First-principles data

formula	symmetry	case	functional	result
magnesium silicon nitride (MgSiN₂)	P4̄m2	-	DFT (r2SCAN)	magnetic moment 0.00 Bohr magnetons per atom
ZrSnGe₂Se₆	P312	-	r²SCAN+rVV10	average volume per atom 26.7 A^3/atom
Ti₂GaO (titanium gallium oxide)	P6₃/mmc	-	DFT (r2SCAN)	photon-energy span of the hyperbolic band 0.00 eV; metric chroma (C*) 8; L* 81; a* -1; CIE b* 8; lowest principal plasma energy 1.90 eV
Ru2ZnGa4Ge	P42/m	temperature: 600, bands: hse06, carriers: holes, doping: 19	AMSET without the carriers' screening of phonons (r²SCAN's bands fitted to HSE06's, with spin-orbit coupling)	μ_h (AMSET, 600 K) 66 cm²/Vs; second-best-axis μ_p at 600 K computed with AMSET 63 cm²/Vs; fraction of hole scattering due to polar phonons in the pure crystal at 600 K 98 %; Fröhlich scattering rate for holes in the pristine material at 600 K 58.0 per ps; hole mobility at p = 10¹⁹ cm⁻³ and 600 K (AMSET) 60 cm²/Vs; AMSET electrical conductivity at 600 K for a hole concentration of 10¹⁹ cm⁻³ 97 S/cm